As2MnO8Sr [C2/m, No. 12] / GW (G0W0@r2SCAN) / calculated Eg^dir 3.80 eV / calculated Eg^SOC 3.73 eV / quasi-particle pole strength at the valence band top 0.72 / Z factor at the conduction band edge 0.70
PbVOBr4 [C2] / r2SCAN+U+rVV10 / calculated Eg^dir 1.64 eV / calculated Eg^SOC 1.59 eV
AsNSr2Zn [P2_1/m, No. 11] / DFT-HSE06 / calculated Eg^dir 1.54 eV / calculated Eg^SOC 1.51 eV
Rb6S4Zn [P6_3mc, No. 186] / r2SCAN+rVV10 / calculated Eg^dir 2.05 eV
CdCl6IrK [P312, No. 149] / DFT-HSE06 / calculated Eg^dir 3.80 eV / calculated Eg^SOC 3.62 eV / calculated direct gap Eg,dir with spin-orbit coupling included 3.62 eV
Ag2Cl6CrK [R3, No. 146] / r2SCAN+U+rVV10 / calculated Eg^dir 1.76 eV
F4Np [C2/c, No. 15] / r2SCAN+U / calculated Eg^dir 2.36 eV / calculated Eg^SOC 2.18 eV
Ba3NpO9U2 [C2/m, No. 12] / DFT-HSE06 / calculated Eg^dir 2.19 eV